Relaxed structures from a DFT study of the reaction O-Al(NMe2)2* + H2O → O-Al(NMe2)(OH)* + HNMe2 (co-reactant's ligand exchange; following O-H* + Al(NMe2)3 → O-Al(NMe2)2* + HNMe2; the grafted Al is bonded to one O and one OH of the surface) on hydroxylated α-Al2O3(0001), with 15.3 bridging OH per nm²

They can include metastable forms, forms that only their symmetry keeps from distorting, and reference structures, such as a clean host or a free molecule. Many lattices were held, and may come from another functional. Learned potentials proposed many of the starting structures, and made any amorphous part.

A slab (50 Al, 2 C, 27 H, 1 N and 85 O atoms), relaxed in r2SCAN+rVV10 with the first 35 atoms held:
165
Lattice="12.5758 0 0 -6.2879 10.891 0 0 0 25" pbc="T T F"
Al 0.001 0 6
Al 8.085 1.556 6
Al 3.594 3.112 6
Al -0.897 4.668 6
Al 7.187 6.224 6
Al 2.696 7.78 6
Al -1.796 9.335 6
O 11.002 0.59 6.137
O 1.299 1.069 6.137
O 3.871 1.453 6.137
O 6.511 2.146 6.137
O 9.383 2.625 6.137
O -0.621 3.009 6.137
O 2.019 3.702 6.137
O 4.892 4.181 6.137
O 7.464 4.565 6.137
O -2.472 5.258 6.137
O 0.401 5.737 6.137
O 2.972 6.121 6.137
O 5.612 6.814 6.137
O -4.091 7.293 6.137
O -1.519 7.677 6.137
O 1.121 8.369 6.137
O 3.994 8.848 6.137
O 6.565 9.233 6.137
O -3.37 9.925 6.137
O -0.498 10.404 6.137
O 2.074 10.789 6.137
Al 5.391 1.038 7.002
Al 0.899 2.594 7.002
Al 8.984 4.149 7.002
Al 4.492 5.705 7.002
Al 0.001 7.261 7.002
Al -4.491 8.817 7.002
Al 3.594 10.373 7.002
Al 2.695 0.517 7.278
Al 10.781 2.075 7.28
Al 6.291 3.631 7.278
Al 1.794 5.186 7.277
Al -2.694 6.742 7.279
Al 5.391 8.299 7.28
Al 0.899 9.855 7.277
O 4.277 0.068 8.276
O 6.788 0.56 8.275
O 9.6 0.932 8.276
O -0.215 1.623 8.277
O 2.296 2.118 8.276
O 5.11 2.492 8.278
O 7.87 3.178 8.279
O 10.381 3.669 8.278
O 0.615 4.044 8.281
O 3.381 4.734 8.277
O 5.888 5.224 8.283
O 8.7 5.597 8.279
O -1.116 6.291 8.276
O 1.399 6.781 8.274
O 4.208 7.153 8.279
O 6.97 7.843 8.28
O -3.095 8.338 8.275
O -0.286 8.713 8.271
O 2.483 9.404 8.273
O 4.993 9.893 8.276
O -4.774 10.265 8.274
Al 0.005 -0.001 9.148
Al 8.089 1.555 9.149
Al 3.596 3.112 9.132
Al 2.693 7.783 9.143
Al -1.8 9.336 9.149
Al -0.907 4.666 9.162
Al 7.19 6.221 9.155
Al 5.393 1.035 9.605
Al 0.899 2.593 9.61
Al 8.984 4.15 9.613
Al 4.493 5.706 9.608
Al -0.009 7.275 9.598
Al -4.493 8.813 9.61
Al 3.595 10.371 9.607
O 3.866 1.674 10.441
O 0.191 5.634 10.44
O 1.314 8.271 10.432
O 8.364 0.122 10.457
O 11.186 0.474 10.462
O 1.112 0.954 10.45
O 6.699 2.034 10.463
O 9.2 2.518 10.464
O -0.61 3.231 10.471
O 2.217 3.621 10.461
O 4.698 4.082 10.489
O 7.46 4.785 10.465
O -2.282 5.131 10.473
O 2.971 6.328 10.463
O 5.798 6.696 10.469
O 8.299 7.179 10.462
O -1.522 7.901 10.455
O 3.814 8.734 10.46
O 6.565 9.451 10.462
O -3.187 9.811 10.461
O -0.683 10.297 10.457
Al 1.736 5.216 11.317
Al 2.693 0.507 11.401
Al 10.784 2.074 11.382
Al 6.301 3.627 11.395
Al -2.687 6.725 11.383
Al 5.398 8.289 11.394
Al 0.902 9.849 11.377
Al 12.555 0.01 11.712
Al 8.068 1.571 11.717
Al 3.597 3.089 11.677
Al 7.166 6.239 11.726
Al 2.69 7.806 11.707
Al -1.818 9.349 11.714
Al -0.873 4.674 11.768
O 2.436 2.006 12.519
O 5.124 2.644 12.546
O 1.55 6.686 12.502
O 6.945 0.438 12.604
O 9.611 1.1 12.566
O -0.414 1.543 12.606
H 0.342 2.156 12.568
O 7.67 3.093 12.626
O -2.022 3.548 12.622
O 0.667 4.281 12.646
O 6.037 5.103 12.62
O 8.706 5.756 12.566
O -1.323 6.215 12.614
H -0.581 6.844 12.629
O 4.218 7.299 12.563
O 6.769 7.761 12.626
O -2.946 8.214 12.595
H 7.525 8.375 12.65
O -0.273 8.876 12.56
O 2.277 9.32 12.613
O 5.141 9.771 12.604
H 3.028 9.939 12.645
O -4.774 10.438 12.574
O -2.225 10.861 12.616
H 4.799 0.604 12.658
H 8.423 3.71 12.65
O 3.174 4.581 12.769
H 3.884 5.258 12.837
H 7.349 0.145 13.427
H 6.446 4.808 13.439
H -2.562 7.938 13.431
H 5.534 9.489 13.435
H 9.765 1.375 13.47
H 2.469 2.021 13.509
H 5.292 2.79 13.477
H -1.628 3.264 13.452
H 8.884 6.013 13.471
H 1.521 6.654 13.476
H 4.333 7.555 13.48
H -0.123 9.16 13.463
H -4.583 10.722 13.47
Al 1.783 4.343 13.975
H 0.241 1.895 14.906
O 1.801 5.796 14.945
N 2.103 2.864 15.025
H 4.007 3.645 15.473
C 1.082 2.007 15.599
H 1.477 0.996 15.801
C 3.271 2.944 15.885
H 1.529 5.788 15.862
H 3.761 1.962 15.985
H 0.694 2.383 16.562
H 3.034 3.291 16.906

A slab (50 Al, 2 C, 27 H, 1 N and 85 O atoms), relaxed in r2SCAN+rVV10 with the first 35 atoms held:
165
Lattice="12.5758 0 0 -6.2879 10.891 0 0 0 25" pbc="T T F"
Al 0.001 0 6
Al 8.085 1.556 6
Al 3.594 3.112 6
Al -0.897 4.668 6
Al 7.187 6.224 6
Al 2.696 7.78 6
Al -1.796 9.335 6
O 11.002 0.59 6.137
O 1.299 1.069 6.137
O 3.871 1.453 6.137
O 6.511 2.146 6.137
O 9.383 2.625 6.137
O -0.621 3.009 6.137
O 2.019 3.702 6.137
O 4.892 4.181 6.137
O 7.464 4.565 6.137
O -2.472 5.258 6.137
O 0.401 5.737 6.137
O 2.972 6.121 6.137
O 5.612 6.814 6.137
O -4.091 7.293 6.137
O -1.519 7.677 6.137
O 1.121 8.369 6.137
O 3.994 8.848 6.137
O 6.565 9.233 6.137
O -3.37 9.925 6.137
O -0.498 10.404 6.137
O 2.074 10.789 6.137
Al 5.391 1.038 7.002
Al 0.899 2.594 7.002
Al 8.984 4.149 7.002
Al 4.492 5.705 7.002
Al 0.001 7.261 7.002
Al -4.491 8.817 7.002
Al 3.594 10.373 7.002
Al 2.695 0.517 7.278
Al 10.781 2.075 7.28
Al 6.291 3.631 7.278
Al 1.795 5.186 7.277
Al -2.694 6.742 7.279
Al 5.391 8.299 7.28
Al 0.899 9.855 7.276
O 4.277 0.068 8.276
O 6.788 0.56 8.276
O 9.6 0.932 8.276
O -0.215 1.623 8.278
O 2.296 2.118 8.276
O 5.11 2.492 8.277
O 7.87 3.178 8.279
O 10.381 3.668 8.278
O 0.615 4.044 8.281
O 3.381 4.734 8.276
O 5.888 5.224 8.282
O 8.7 5.597 8.279
O -1.116 6.291 8.276
O 1.399 6.781 8.274
O 4.208 7.154 8.279
O 6.97 7.843 8.28
O -3.095 8.338 8.275
O -0.286 8.713 8.271
O 2.483 9.404 8.273
O 4.993 9.893 8.276
O -4.773 10.265 8.274
Al 8.089 1.555 9.15
Al 3.595 3.112 9.131
Al 2.693 7.783 9.143
Al -1.799 9.336 9.149
Al -6.283 10.89 9.148
Al -0.907 4.666 9.163
Al 7.19 6.221 9.155
Al 5.393 1.035 9.605
Al 0.899 2.594 9.61
Al 8.984 4.15 9.613
Al 4.493 5.707 9.607
Al -0.009 7.274 9.598
Al -4.493 8.812 9.61
Al 3.594 10.371 9.607
O 3.866 1.674 10.441
O 0.191 5.633 10.442
O 1.314 8.271 10.432
O 8.363 0.122 10.457
O 11.186 0.474 10.463
O 1.112 0.956 10.452
O 6.698 2.034 10.463
O 9.199 2.518 10.464
O -0.61 3.231 10.472
O 2.216 3.62 10.462
O 4.698 4.082 10.488
O 7.461 4.785 10.465
O -2.282 5.13 10.474
O 2.972 6.328 10.463
O 5.798 6.696 10.469
O 8.299 7.179 10.462
O -1.522 7.901 10.456
O 3.814 8.735 10.46
O 6.564 9.451 10.462
O -3.187 9.811 10.461
O -0.684 10.298 10.458
Al 1.736 5.216 11.319
Al 2.693 0.507 11.4
Al 10.783 2.074 11.381
Al 6.301 3.627 11.394
Al -2.687 6.725 11.383
Al 5.397 8.289 11.393
Al 0.901 9.849 11.377
Al 12.554 0.01 11.713
Al 8.068 1.571 11.717
Al 3.597 3.09 11.674
Al 7.166 6.239 11.726
Al 2.688 7.805 11.707
Al -1.819 9.349 11.714
Al -0.872 4.673 11.769
O 2.435 2.01 12.52
O 5.122 2.644 12.547
O 1.547 6.685 12.501
O 6.943 0.439 12.604
O 9.61 1.1 12.565
O -0.414 1.543 12.607
H 0.342 2.156 12.568
O 7.669 3.093 12.627
O -2.023 3.548 12.622
H 8.421 3.711 12.65
O 6.037 5.103 12.619
O 8.706 5.756 12.566
O -1.323 6.214 12.615
H -0.579 6.842 12.628
O 4.217 7.299 12.564
O 6.768 7.762 12.626
O -2.946 8.214 12.596
H 7.525 8.374 12.649
O -0.274 8.877 12.561
O 2.275 9.319 12.615
O 5.141 9.771 12.606
H 3.026 9.939 12.646
O -4.774 10.439 12.573
O -2.226 10.862 12.617
H 4.799 0.603 12.661
O 0.667 4.278 12.651
O 3.175 4.584 12.763
H 3.885 5.262 12.829
H 7.341 0.151 13.431
H -1.625 3.258 13.448
H 6.445 4.809 13.439
H -2.56 7.938 13.432
H 5.536 9.484 13.434
H 9.763 1.372 13.471
H 2.506 2.011 13.505
H 5.283 2.807 13.476
H 8.882 6.015 13.471
H 1.522 6.648 13.474
H 4.331 7.562 13.479
H -0.123 9.163 13.462
H -4.585 10.716 13.471
Al 1.791 4.338 13.975
H 0.311 1.839 14.876
O 1.809 5.796 14.939
N 2.134 2.874 15.038
H 4.01 3.701 15.526
C 1.141 1.967 15.578
H 1.575 0.968 15.762
C 3.278 2.988 15.925
H 1.535 5.789 15.855
H 3.787 2.018 16.047
H 0.73 2.306 16.546
H 3.007 3.34 16.935

A slab (50 Al, 2 C, 27 H, 1 N and 85 O atoms), relaxed in r2SCAN+rVV10 with the first 35 atoms held:
165
Lattice="12.5758 0 0 -6.2879 10.891 0 0 0 25" pbc="T T F"
Al 0.001 0 6
Al 8.085 1.556 6
Al 3.594 3.112 6
Al -0.897 4.668 6
Al 7.187 6.224 6
Al 2.696 7.78 6
Al -1.796 9.335 6
O 11.002 0.59 6.137
O 1.299 1.069 6.137
O 3.871 1.453 6.137
O 6.511 2.146 6.137
O 9.383 2.625 6.137
O -0.621 3.009 6.137
O 2.019 3.702 6.137
O 4.892 4.181 6.137
O 7.464 4.565 6.137
O -2.472 5.258 6.137
O 0.401 5.737 6.137
O 2.972 6.121 6.137
O 5.612 6.814 6.137
O -4.091 7.293 6.137
O -1.519 7.677 6.137
O 1.121 8.369 6.137
O 3.994 8.848 6.137
O 6.565 9.233 6.137
O -3.37 9.925 6.137
O -0.498 10.404 6.137
O 2.074 10.788 6.137
Al 5.39 1.038 7.002
Al 0.899 2.594 7.002
Al 8.984 4.149 7.002
Al 4.492 5.705 7.002
Al 0.001 7.261 7.002
Al -4.49 8.817 7.002
Al 3.594 10.373 7.002
Al 2.695 0.517 7.278
Al 10.781 2.075 7.28
Al 6.292 3.631 7.278
Al 1.795 5.187 7.277
Al -2.694 6.742 7.279
Al 5.391 8.299 7.28
Al 0.899 9.855 7.277
O 4.276 0.069 8.277
O 6.788 0.56 8.276
O 9.6 0.932 8.277
O -0.215 1.623 8.278
O 2.296 2.118 8.278
O 5.11 2.492 8.278
O 7.87 3.178 8.28
O 10.381 3.668 8.278
O 0.616 4.043 8.282
O 3.381 4.733 8.277
O 5.889 5.224 8.283
O 8.7 5.597 8.279
O -1.117 6.291 8.275
O 1.399 6.781 8.273
O 4.209 7.154 8.278
O 6.97 7.843 8.281
O -3.095 8.338 8.275
O -0.286 8.713 8.271
O 2.483 9.403 8.274
O 4.993 9.893 8.277
O -4.774 10.266 8.275
Al 0.003 -0.001 9.15
Al 3.595 3.112 9.133
Al 2.694 7.781 9.144
Al -1.8 9.336 9.149
Al 8.09 1.554 9.151
Al -0.908 4.667 9.161
Al 7.192 6.221 9.154
Al 5.395 1.035 9.605
Al 0.897 2.595 9.612
Al 8.984 4.148 9.613
Al 4.495 5.707 9.606
Al -0.009 7.275 9.597
Al -4.494 8.813 9.609
Al 3.594 10.37 9.608
O 3.866 1.676 10.443
O 0.188 5.632 10.435
O 1.313 8.27 10.432
O 8.362 0.12 10.458
O 11.187 0.474 10.463
O 1.112 0.96 10.455
O 6.698 2.034 10.464
O 9.199 2.516 10.466
O -0.614 3.229 10.47
O 2.217 3.615 10.472
O 4.701 4.082 10.489
O 7.462 4.786 10.466
O -2.284 5.13 10.474
O 2.977 6.327 10.457
O 5.799 6.696 10.471
O 8.3 7.18 10.463
O -1.523 7.903 10.454
O 3.812 8.734 10.462
O 6.565 9.452 10.463
O -3.189 9.811 10.46
O -0.685 10.298 10.458
Al 1.732 5.224 11.317
Al 2.691 0.509 11.388
Al 10.784 2.072 11.387
Al 6.305 3.627 11.395
Al -2.685 6.726 11.382
Al 5.396 8.288 11.392
Al 0.901 9.847 11.378
Al 12.552 0.011 11.717
Al 8.068 1.569 11.72
Al 3.604 3.095 11.677
Al 7.167 6.239 11.725
Al 2.682 7.799 11.711
Al -1.821 9.352 11.716
Al -0.875 4.668 11.764
O 2.439 2.02 12.548
O 5.126 2.644 12.549
O 1.543 6.679 12.496
O 6.942 0.437 12.604
O 9.608 1.095 12.564
O -0.427 1.531 12.619
H 0.329 2.143 12.635
O 7.671 3.093 12.627
O -2.022 3.545 12.626
O 0.662 4.275 12.638
O 6.04 5.103 12.622
O 8.708 5.759 12.568
O -1.317 6.215 12.609
H -0.561 6.831 12.616
O 4.214 7.297 12.571
O 6.768 7.76 12.627
O -2.945 8.216 12.598
H 7.525 8.373 12.649
O -0.276 8.879 12.557
O 2.275 9.317 12.618
O 5.14 9.765 12.606
H 3.024 9.939 12.643
O -4.771 10.446 12.571
O -2.229 10.874 12.611
H 4.806 0.604 12.65
H 8.428 3.705 12.652
O 3.176 4.578 12.769
H 3.884 5.258 12.833
H 7.337 0.143 13.429
H -1.616 3.246 13.446
H 6.46 4.804 13.435
H -2.552 7.94 13.431
H 5.537 9.49 13.437
H 9.777 1.353 13.47
H 2.619 1.829 13.481
H 5.28 2.816 13.478
H 8.878 6.026 13.472
H 1.625 6.51 13.48
H 4.338 7.598 13.474
H -0.11 9.134 13.465
H -4.603 10.716 13.476
Al 1.782 4.26 13.961
O 2.066 2.849 14.948
N 1.693 5.78 15.005
H -0.398 5.938 14.983
H 3.775 5.87 15.29
C 0.452 6.227 15.61
H 0.432 7.326 15.707
C 2.847 6.208 15.768
H 2.895 7.308 15.842
H 2.082 2.974 15.897
H 0.296 5.818 16.623
H 2.851 5.821 16.802

A slab (50 Al, 2 C, 27 H, 1 N and 85 O atoms), relaxed in r2SCAN+rVV10 with the first 35 atoms held:
165
Lattice="12.5758 0 0 -6.2879 10.891 0 0 0 25" pbc="T T F"
Al 0.001 0 6
Al 8.085 1.556 6
Al 3.594 3.112 6
Al -0.897 4.668 6
Al 7.187 6.224 6
Al 2.696 7.78 6
Al -1.796 9.335 6
O 11.002 0.59 6.137
O 1.299 1.069 6.137
O 3.871 1.453 6.137
O 6.511 2.146 6.137
O 9.383 2.625 6.137
O -0.621 3.009 6.137
O 2.019 3.702 6.137
O 4.892 4.181 6.137
O 7.464 4.565 6.137
O -2.472 5.258 6.137
O 0.401 5.737 6.137
O 2.972 6.121 6.137
O 5.612 6.814 6.137
O -4.091 7.293 6.137
O -1.519 7.677 6.137
O 1.121 8.369 6.137
O 3.994 8.848 6.137
O 6.565 9.233 6.137
O -3.37 9.925 6.137
O -0.498 10.404 6.137
O 2.074 10.789 6.137
Al 5.391 1.038 7.002
Al 0.899 2.594 7.002
Al 8.984 4.149 7.002
Al 4.492 5.705 7.002
Al 0.001 7.261 7.002
Al -4.49 8.817 7.002
Al 3.594 10.373 7.002
Al 2.698 0.518 7.276
Al 10.779 2.078 7.277
Al 6.289 3.633 7.277
Al 1.796 5.189 7.281
Al -2.692 6.741 7.278
Al 5.389 8.296 7.281
Al 0.899 9.852 7.28
O 4.277 0.065 8.28
O 6.79 0.557 8.276
O 9.603 0.93 8.284
O -0.216 1.617 8.276
O 2.295 2.111 8.276
O 5.106 2.485 8.274
O 7.865 3.18 8.271
O 10.38 3.67 8.27
O 0.614 4.041 8.275
O 3.379 4.736 8.275
O 5.888 5.229 8.274
O 8.696 5.602 8.272
O -1.111 6.29 8.276
O 1.399 6.782 8.279
O 4.208 7.158 8.282
O 6.97 7.849 8.281
O -3.093 8.339 8.275
O -0.279 8.711 8.275
O 2.482 9.402 8.285
O 4.991 9.899 8.287
O -4.772 10.269 8.278
Al 0.005 0.003 9.134
Al 8.082 1.559 9.139
Al 3.594 3.115 9.138
Al -0.9 4.669 9.16
Al 7.183 6.221 9.151
Al 2.694 7.775 9.163
Al -1.787 9.328 9.151
Al 5.386 1.033 9.606
Al 0.903 2.605 9.602
Al 8.981 4.165 9.599
Al 4.481 5.71 9.613
Al 0.002 7.251 9.615
Al -4.485 8.807 9.603
Al 3.592 10.371 9.616
O 9.174 2.519 10.434
O -0.623 3.205 10.438
O 2.218 3.591 10.448
O 4.719 4.073 10.449
O -2.277 5.143 10.443
O 8.368 0.12 10.474
O 11.185 0.493 10.51
O 1.102 0.97 10.474
O 3.865 1.68 10.458
O 6.691 2.028 10.459
O 7.461 4.789 10.454
O 0.215 5.617 10.464
O 2.966 6.342 10.472
O 5.798 6.7 10.466
O 8.301 7.182 10.459
O -1.519 7.905 10.455
O 1.307 8.255 10.471
O 3.811 8.746 10.475
O 6.565 9.456 10.456
O -3.188 9.814 10.456
O -0.683 10.298 10.463
Al 10.735 2.129 11.33
Al 2.704 0.516 11.361
Al 6.299 3.627 11.384
Al 1.774 5.156 11.442
Al -2.677 6.726 11.378
Al 5.388 8.286 11.386
Al 0.899 9.843 11.395
Al 8.056 1.56 11.702
Al 3.595 3.155 11.685
Al -0.876 4.665 11.749
Al 7.175 6.24 11.72
Al 2.668 7.776 11.737
Al -1.824 9.36 11.722
Al -6.27 10.871 11.683
O 8.717 5.759 12.55
O 4.057 0.017 12.598
O 6.942 0.44 12.604
H 4.818 0.624 12.634
O 9.609 1.165 12.633
O 2.401 2.059 12.59
O 5.108 2.649 12.555
O 7.678 3.092 12.607
O -2.025 3.529 12.556
H 8.432 3.711 12.61
O 0.652 4.188 12.593
O 3.197 4.651 12.614
O 6.051 5.104 12.601
H 3.941 5.277 12.643
O -1.321 6.208 12.603
O 1.527 6.658 12.6
H -0.558 6.811 12.641
O 4.225 7.332 12.569
O 6.773 7.769 12.617
O -2.95 8.222 12.592
H 7.547 8.36 12.644
O -0.286 8.89 12.568
O 2.267 9.307 12.634
O 5.179 9.792 12.638
O -4.741 10.462 12.569
O -0.347 1.487 12.734
H 3.025 9.913 12.691
H 7.324 0.166 13.442
H 11.57 1.155 13.364
H 9.559 1.745 13.403
H 2.806 1.753 13.425
H 6.431 4.823 13.439
H -2.581 7.943 13.435
H 5.627 9.435 13.413
H 5.234 2.909 13.47
H -1.641 3.392 13.519
H 8.926 5.949 13.465
H 1.777 6.321 13.464
H 4.379 7.555 13.488
H -0.115 9.122 13.481
H -4.576 10.755 13.472
Al 0.748 2.763 13.615
H -0.365 5.282 14.743
N -0.739 3.22 14.789
O 1.745 1.973 14.871
H 11.319 1.222 15.283
C -0.689 4.515 15.449
C -1.228 2.228 15.724
H 1.467 2.051 15.784
H -1.68 4.813 15.833
H 10.328 2.461 16.075
H -0.002 4.52 16.317
H -0.606 2.143 16.637

A slab (50 Al, 2 C, 27 H, 1 N and 85 O atoms), relaxed in r2SCAN+rVV10 with the first 35 atoms held:
165
Lattice="12.5758 0 0 -6.2879 10.891 0 0 0 25" pbc="T T F"
Al 0.001 0 6
Al 8.085 1.556 6
Al 3.594 3.112 6
Al -0.897 4.668 6
Al 7.187 6.224 6
Al 2.696 7.78 6
Al -1.796 9.335 6
O 11.002 0.59 6.137
O 1.299 1.069 6.137
O 3.871 1.453 6.137
O 6.511 2.146 6.137
O 9.383 2.625 6.137
O -0.621 3.009 6.137
O 2.019 3.702 6.137
O 4.892 4.181 6.137
O 7.464 4.565 6.137
O -2.472 5.258 6.137
O 0.401 5.737 6.137
O 2.972 6.121 6.137
O 5.612 6.814 6.137
O -4.091 7.293 6.137
O -1.519 7.677 6.137
O 1.121 8.369 6.137
O 3.994 8.848 6.137
O 6.565 9.233 6.137
O -3.37 9.925 6.137
O -0.498 10.404 6.137
O 2.074 10.789 6.137
Al 5.391 1.038 7.002
Al 0.899 2.594 7.002
Al 8.984 4.149 7.002
Al 4.492 5.705 7.002
Al 0.001 7.261 7.002
Al -4.491 8.817 7.002
Al 3.594 10.373 7.002
Al 2.693 0.519 7.279
Al 10.782 2.075 7.28
Al 6.291 3.63 7.278
Al 1.794 5.187 7.277
Al -2.694 6.742 7.278
Al 5.391 8.299 7.28
Al 0.9 9.855 7.276
O 4.275 0.071 8.276
O 6.789 0.56 8.274
O 9.602 0.93 8.276
O -0.215 1.623 8.278
O 2.295 2.119 8.278
O 5.111 2.492 8.278
O 7.871 3.176 8.28
O 10.38 3.669 8.277
O 0.616 4.045 8.282
O 3.382 4.733 8.277
O 5.889 5.223 8.281
O 8.7 5.598 8.279
O -1.119 6.293 8.276
O 1.398 6.781 8.273
O 4.21 7.153 8.278
O 6.971 7.842 8.279
O -3.096 8.338 8.277
O -0.289 8.713 8.272
O 2.485 9.402 8.273
O 4.995 9.891 8.277
O -4.775 10.266 8.277
Al 8.094 1.55 9.149
Al 3.594 3.112 9.137
Al 7.189 6.22 9.149
Al 2.695 7.78 9.144
Al -1.802 9.34 9.144
Al 0.003 0.002 9.157
Al -0.907 4.667 9.162
Al 5.395 1.038 9.602
Al 0.897 2.598 9.615
Al 8.987 4.142 9.611
Al 4.492 5.704 9.605
Al -0.011 7.277 9.597
Al -4.494 8.817 9.607
Al 3.601 10.368 9.609
O 3.869 1.685 10.44
O 0.182 5.638 10.437
O 1.313 8.272 10.43
O -0.678 10.297 10.449
O 8.367 0.117 10.455
O 11.195 0.464 10.464
O 1.112 0.961 10.456
O 6.703 2.028 10.463
O 9.205 2.512 10.465
O -0.614 3.235 10.468
O 2.217 3.622 10.471
O 4.703 4.083 10.49
O 7.46 4.777 10.463
O -2.288 5.132 10.471
O 2.975 6.328 10.457
O 5.797 6.688 10.469
O 8.294 7.18 10.466
O -1.531 7.908 10.461
O 3.816 8.732 10.465
O 6.569 9.439 10.467
O -3.19 9.818 10.464
Al 1.727 5.228 11.322
Al 2.693 0.541 11.397
Al 10.798 2.065 11.386
Al 6.304 3.611 11.395
Al -2.694 6.727 11.366
Al 5.399 8.282 11.393
Al 0.907 9.846 11.375
Al 8.079 1.563 11.717
Al 3.606 3.108 11.686
Al 7.154 6.201 11.716
Al 2.684 7.799 11.711
Al -1.808 9.371 11.701
Al -6.285 10.886 11.733
Al -0.881 4.676 11.768
O 2.434 2.05 12.542
O 5.128 2.636 12.547
O 1.539 6.688 12.493
O 6.947 0.434 12.597
H 4.824 0.619 12.643
O 9.617 1.087 12.561
O -0.425 1.526 12.607
O 7.678 3.084 12.626
O -2.021 3.547 12.629
H 8.442 3.688 12.647
O 0.655 4.291 12.639
O 6.036 5.078 12.622
O 8.711 5.769 12.555
O -1.339 6.239 12.603
H -0.578 6.849 12.613
O 4.217 7.293 12.575
O 6.76 7.712 12.64
H 7.593 8.201 12.633
O -2.992 8.273 12.61
O -0.283 8.876 12.556
O 2.277 9.317 12.616
O 5.168 9.749 12.613
H 3.021 9.945 12.641
O -4.744 10.566 12.623
O -2.209 10.888 12.591
H 0.342 2.12 12.653
O 3.173 4.594 12.769
H 3.87 5.285 12.834
H -4.312 9.773 12.95
H 7.336 0.147 13.428
H -1.607 3.244 13.444
H 6.445 4.785 13.442
H -2.598 7.977 13.438
H 9.796 1.336 13.468
H 2.544 1.766 13.461
H 5.274 2.799 13.479
H 8.902 5.958 13.473
H 1.604 6.511 13.479
H 4.332 7.607 13.474
H -0.116 9.134 13.463
H 5.558 9.506 13.458
Al 1.78 4.259 13.963
O 2.069 2.869 14.961
N 1.663 5.792 14.991
H -0.431 5.893 14.969
H 3.74 5.902 15.298
C 0.411 6.204 15.596
H 0.359 7.302 15.697
C 2.805 6.254 15.75
H 2.847 7.357 15.785
H 2.001 2.977 15.91
H 0.266 5.787 16.608
H 2.799 5.904 16.798
